DFT results

1. Al$_2$O$_3$(0001) (α phase, clean surface), surface Al atom (bonded to 3 O, and to Cl of the adsorbate; 0.5 Å above the adsorbate-free surface's top heavy atom) beside reacted GeCl4 (split into Cl3Ge (on Al and O) and Cl (on Al)), adsorbate coverage of 0.73 per nm²: r2SCAN+rVV10 (remark: other products may be lower) shortest Al–O bond length 1.75 Å, distance from Al to its farthest bonded O neighbor 1.78 Å, substrate–adsorbate bond distance d(Al–Cl) 2.14 Å